Computed values

crystal  theory  density of electronic states g(E) within roughly 0.2 eV on either side of the Fermi level [states/eV per atom]  ⟨vF⟩ [10⁵ m/s]
fluorite-type titanium dihydride  DFT (LDA)  0.555  1.973